DFT results

NaLi5Te2F2 (space group I4/mmm) by PET-MAD-S 1.6 (machine-learned potential) -> transverse wave speed c_T in a polycrystalline solid 2.928 km s⁻¹, θ_D from elastic constants 383.2 K
Mn2Fe3Ge3 (space group R-3m, no. 166) by DFT-PBEsol (remark: doubtful) -> transverse wave speed c_T in a polycrystalline solid 3.606 km s⁻¹, θ_D from elastic constants 532.7 K
Ta3NbC5 (space group Cm, no. 8) by PET-OMat-S (machine-learned potential) -> transverse wave speed c_T in a polycrystalline solid 3.864 km s⁻¹, θ_D from elastic constants 554.7 K
HfNb2Ir9 (space group P-3m1, no. 164) by DFT (r2SCAN) -> transverse wave speed c_T in a polycrystalline solid 3.249 km s⁻¹, θ_D from elastic constants 435.3 K